Simulation summary

Q: What does B3LYP-D4/C-PCM give for the first transition state in the aqueous cleavage of the Mo-O bond of MoO2(OH)-OMoO2OH (a cluster model of MoO3) by NH2OH (by its O) (3 further explicit waters, etchant at 1 mol/L, a path on which the metal first binds the new group; at this point: Mo-O forms and H transfer)?
A: The internuclear distance of the scissile Mo–O bond to the leaving group is 1.881 Å, the magnitude of the unstable-mode frequency is 190 cm⁻¹, the d(Mo–O) of the forming bond is 2.557 Å and the entering group–reaction centre–leaving group angle is 75 deg.

Q: What does HSE06 give for O-deficient site (V_O) with added H close to the a-Al2O3/a-InGaZn4O7 interface (d_int = 1.9 Å (in a-Al2O3, from interface #1)) (remark: one site in one model; a lower structure may be missing; the passivant doesn't stay bonded at the defect; not checked against measurements)?
A: The E_B, positive when bound, relative to interstitial H 4.5 Å deep in amorphous Al2O3, E_F = E_VBM of amorphous InGaZn4O7 is -0.45 eV, the binding energy (positive if bound) relative to interstitial H 4.5 Å into the amorphous Al2O3, Fermi level at mid-gap of amorphous InGaZn4O7 is -0.45 eV and the E_b (positive if bound) vs. interstitial H 4.5 Å into amorphous Al2O3, E_F at the conduction band minimum of amorphous InGaZn4O7 is -0.45 eV.

Task: estimate the PBEsol ΔSCF on r²SCAN+rVV10 geometries result for an N atom (bonded to 2 C and Si) of intact adsorbed SiH3(NiPr2) on pristine Ru(0001) (surface coverage 0.99 nm⁻²) (remark: not checked against measurements; at best metastable, as a reacted form is lower).
Answer: ΔE_B(N 1s) relative to N bound to 2 C and Si in gaseous SiH3(NiPr2), after adding the work function Φ of the adsorbate-free surface -0.37 eV

Task: estimate the r²SCAN on HSE06 geometries result for an As-on-Al substitution in aluminum nitride AlN (charge -1, spin 1/2, about Cs symmetry, nucleus: N with 3 Al at 1.82 to 1.83 Å, 2.49 Å from the atom with the most spin) (remark: this charge is never the stable one).
Answer: C_Q(¹⁴N) 0.72 MHz and spin-up minus spin-down electron count in the atom's Voronoi cell 0.212 electrons

Task: estimate the DD-r²SCAN result for Cu at a substitutional site in diamond (C) (spin state with total moment 3 μB for defect charge 0 and 2 μB for defect charge -1).
Answer: (0/−1) defect level above the top of the valence band 2.87 eV and (0/−1) defect level below the bottom of the conduction band 2.72 eV

Task: estimate the HSE06 result for Zn at a substitutional site adjacent to Ge at a substitutional site in Si (charge +1, spin 3/2, about C3v symmetry, nucleus: Si with 4 Si at 2.36 Å, 5.92 Å from the atom with the most spin, mean of 3 alike) (remark: the ground state is unsure; probably depends on the cell's size; sensitive to the k-mesh).
Answer: spin-up minus spin-down electron count in the atom's Voronoi cell 0.034 electrons, atomic s spin population ρ_s (PAW sphere) 0.001 electrons, atomic p spin population ρ_p (PAW sphere) 0.015 electrons and d-orbital spin population in the atom's PAW sphere 0.001 electrons

Q: What does RPBE give for pseudomorphic Pd/Mg(0001) (remark: the same calculation in r2SCAN+rVV10 missed its lab check on wetting)?
A: The cohesive energy per atom of the first monolayer on the substrate, including film–substrate bonding, vs. free atoms (positive = bound) is 3.44 eV and the ΔE_bury per atom (first ML beneath one substrate layer) is -0.70 eV.

Task: estimate the CCSD(T)//PBE0-D3(BJ) result for the gas-phase reaction Pt(PF3)2 → Pt(PF3) + PF3 (remark: not checked against measurements).
Answer: bond dissociation energy at 298 K (as an enthalpy) 172.4 kJ/mol

Task: estimate the rev-vdW-DF2 result for adsorbed Co(CH3NC(CH3)NCH2) fragment on the mixed Co–Si-terminated (110) facet of CoSi2.
Answer: maximum C-N bond length within the adsorbate 1.47 Å and internal C-C bond length of the adsorbate 1.49 Å

Task: estimate the BEEF-vdW on rescaled rev-vdW-DF2 geometries result for a single As-for-Ta substitution 1.3 Å under the terminating Al plane of Al3Ta(110) (As shifts off the site during geometry optimization) (remark: the same calculation in rev-vdW-DF2 missed its lab check on pure metals).
Answer: substitution energy E_sub with AsH3 gas minus 3/2 H2 as the As reservoir and solid Ta as the Ta reservoir 1.04 eV and energy of the impurity at this site relative to the same kind of site 4.0 Å deep (negative means more stable here) -0.60 eV

Task: estimate the harmonic transition-state theory on rev-vdW-DF2 result for the surface reaction SiBrCH3(ad) → CH3(ad) + SiBr(ad) on Si-terminated TiSi2(021) (C49 phase, axis order a < c < b) (remark: this method missed its lab check on barriers).
Answer: log10 of the rate constant of the forward reaction in s⁻¹ at 200 °C -0.2, log10 of the rate constant of the forward reaction in s⁻¹ at 300 °C 2.1, log10 of the rate constant of the forward reaction in s⁻¹ at 400 °C 3.7 and common logarithm of the rate constant of the back reaction in s⁻¹ per site, at 300 °C and unit coverages -1.9

Task: estimate the r²SCAN result for an O atom (bonded to 3 In and 1 Zn; 3.92 Å from the defect) at an O vacancy holding two H (charge 0; as two H on metals; the missing O was bonded to 2 In, 1 Ga and 1 Zn; nearest metals In at 2.1 Å, In at 2.1 Å, Ga at 2.3 Å, Zn at 2.8 Å and Ga at 3.3 Å) in amorphous In-Ga-Zn oxide (In:Ga:Zn = 3:1:2) (remark: not checked against measurements; a learned potential made the glass; includes a lasting rearrangement of the glass; with the core hole its sign may differ).
Answer: initial-state O 1s core-level shift (CLS) from the mean O binding energy in the defect-free film 0.01 eV and ΔE_B(O 1s, initial state) with respect to the same site in the defect-free cell -0.12 eV

Q: What does r²SCAN+rVV10 give for a capacitor stack at 0 V (film: wurtzite AlN (0001), both electrodes: Ru (0001)) (6 cation planes thick, hcp Ru strained to fit the film, abrupt single-domain model) (remark: not checked against measurements; the film is so thin that its interfaces distort its middle)?
A: The zero-field P_z of the mid-film structure (layered hexagonal reference) is 135.6 μC/cm2 and the perpendicular strain ε_⊥ at the centre of the film, measured from bulk with the same in-plane lattice is 0.0 %.

Q: What does rev-vdW-DF2 give for Cu(CH3N(CH3)CH2C(CH3)O) adsorbed on Al-terminated θ-CuAl2(001)?
A: The length of the Cu–N bond in the adsorbed state is 2.00 Å and the maximum C-N bond length within the adsorbate is 1.49 Å.

Q: What does RPBE//r²SCAN+rVV10 give for the reaction HF(g) → HF(surface, split or whole) on reorganized amorphous Ta2O5 surface with OH termination after HF adsorption to a coverage of 1.6 nm⁻² (A = 1.27 nm² per surface cell) (remark: not checked against measurements; one patch of a glass that a learned potential made)?
A: The mean ΔE_rxn from zero up to this coverage is -1.02 eV and the interval-averaged reaction energy (coverage from 0.8/nm² to the current coverage) is -1.26 eV.

Task: estimate the ωB97M-V/C-PCM//B3LYP-D4 result for the cleavage of the Ge–Ge bond in GeH2(GeH3)-GeH3 (Ge cluster model) by HF in aqueous solution (reactants plus 3 explicit H2O, etchant conc. 1 M, direct non-adduct route) (remark: this method missed its lab check; ωB97M-V's barriers for Ge and SiGe are far above those from measured etch rates).
Answer: ΔG‡ at 25 °C (maximum rise in G from the reactants or any prior minimum) 172.4 kJ/mol and log10 of the pseudo-first-order Eyring rate constant per bond in s⁻¹ at 25 °C and 1 mol/L etchant -17.4